1. second transition state of Ta-O bond breaking during aqueous etching of Ta2O5 with H3PO4 (modeled by the TaO(OH)2-OTaO(OH)2 cluster), 2 further explicit waters, etchant at 1 mol/L, a path on which the metal first binds the new group; at this point: Ta-O forms: ωB97M-V/SMD//B3LYP-D4 Wiberg bond order (WBO) of the tantalum–oxygen bond to the leaving group 0.89, q_IAO(central Ta) 2.05 e, leaving-oxygen IAO charge -0.79 e, Wiberg index of the developing Ta···O bond 0.06
2. Int-1 of aqueous Ta–O bond breaking in the Ta2O5 model cluster TaO(OH)2–OTaO(OH)2 by H2O2 (no O–O cleavage), 3 further explicit waters, etchant at 1 mol/L, a path on which the metal first binds the new group; at this point: with the bond whole and a new group other than water on the metal: ωB97M-V/SMD//B3LYP-D4 Wiberg bond order (WBO) of the tantalum–oxygen bond to the leaving group 0.88